DFT results

Q: What does transition-state theory on rev-vdW-DF2//r2SCAN+rVV10 give for the reaction SiH3(g) + Cl* → SiH3Cl(g) (abstraction by a radical) at a surface Si atom that is rebonded to a step on Cl-terminated Si(001)-(2×1) with rebonded SB steps (4.73 nm² simulation cell) (remark: r2SCAN+rVV10 missed its lab check on barriers; a barrierless path may exist)?
A: The log10 of the rate in s⁻¹ per unoccupied site for gas-phase reactant at 1 Torr crossing the barrier at 1000 °C is 4.7.

Task: estimate the transition-state theory on rev-vdW-DF2//r2SCAN+rVV10 result for the reaction SiH3Cl(g) → SiH3* + Cl* (dissociative adsorption) at the two atoms of one dimer (bare Ge and bare Ge) on otherwise H-covered Si(001)-2×1 (2.36 nm² cell) (remark: r2SCAN+rVV10 missed its lab check on barriers).
Answer: log10 of the rate in s⁻¹ per unoccupied site for gas-phase reactant at 1 Torr crossing the barrier at 400 °C 1.1, log10 of the rate in s⁻¹ per unoccupied site for gas-phase reactant at 1 Torr crossing the barrier at 600 °C 1.3, log10 of the rate in s⁻¹ per unoccupied site for gas-phase reactant at 1 Torr crossing the barrier at 800 °C 1.5, log10 of the rate in s⁻¹ per unoccupied site for gas-phase reactant at 1 Torr crossing the barrier at 1000 °C 1.7, log10 k_ads→TS (k in s⁻¹) at 400 °C 8.6 and log10 k_ads→TS (k in s⁻¹) at 600 °C 9.3